Simulation summary

Crystal & Case & Theory & Remark & Minimum bond distance r$_{min}$(Ru–Al) [Å] & Length of the longest ruthenium–aluminum bond [Å] & Minimum bond distance r$_{min}$(Ru–Ru) [Å] & Maximum Ru–Ru bond length [Å] & Distance from surface Ru to the bonded I atom of the adsorbate [Å] \\
\hline
bare RuAl(110) surface & surface Ru atom (bonded to 6 Al and 4 Ru, and to I of the adsorbate; 0.1 Å above the adsorbate-free surface's top heavy atom; one of 2 alike) beside intact adsorbed HI, coverage 1.00 per nm² & r2SCAN+rVV10 & at best metastable, as a reacted form is lower & 2.57 & 2.65 & 2.91 & 3.05 & 2.72 \\